Calculated properties

| crystal | functional | remark | E_segr vs the same defect in bulk TiN (<0 = bound) [eV] |
|---|---|---|---|
| diffusion of the N vacancy along the Σ5 (001) twist grain boundary in rock-salt TiN | r²SCAN | not checked against measurements | -1.10 |